DFT results

crystal & space group & system & method & remark & highest zone-center phonon frequency [cm-1] \\
\hline
Ti2PtCuIn2 & P-6m2 & - & GGA-PBEsol & without LO-TO splitting & 255 \\
SiGe4C & P3m1 & at 6 GPa & r2SCAN meta-GGA & without LO-TO splitting & 676 \\
ordered Ba0.5Ca0.5AgSn & Imm2 & -1.5% biaxial strain in the (100) plane & r2SCAN meta-GGA & without LO-TO splitting & 158 \\
ordered Cd0.5Zn0.5S0.25Se0.75 & Amm2 & - & GGA-PBEsol & without LO-TO splitting & 268 \\
ordered BaCaSi0.5Ge0.5Te4 & Pm & - & GGA-PBEsol & without LO-TO splitting & 363 \\
Heusler Co2MnSb & Fm-3m & - & CHGNet 0.3.0 (machine-learned potential) & without LO-TO splitting & 137 \\
Ti3RePd2 & P4/mmm & - & HSE06 hybrid DFT & without LO-TO splitting & 314 \\
ordered In0.5Al1.5O3 & R-3 & - & PET-MAD-S 1.6 (machine-learned potential) & without LO-TO splitting & 738 \\
ordered Mg0.8Cd0.2Te & R3m & - & r2SCAN meta-GGA & without LO-TO splitting & 281 \\
Ta2ZnAl & Amm2 & +1% biaxial strain in the (001) plane & PET-MAD-S 1.6 (machine-learned potential) & without LO-TO splitting & 381 \\
Mn2Fe3 & C2/m & - & MACE-MPA-0 (machine-learned potential) & without LO-TO splitting & 233 \\
YHfNO2 & I2_12_12_1 & - & GGA-PBEsol & without LO-TO splitting & 851 \\
SrCa3O4 & Pm-3m & +3% biaxial strain in the (001) plane, other dimensions held & r²SCAN+D3(BJ)-ATM & without LO-TO splitting & 408 \\
CsYHgBr6 & P312 & - & GGA-PBEsol & without LO-TO splitting & 197 \\
InCl2Br & C2/m & +3% shear strain between [010] and [001] & rVV10 & without LO-TO splitting & 264 \\
Sr2InBiO6 & C2/m & - & MACE-MPA-0 (machine-learned potential) & without LO-TO splitting & 621 \\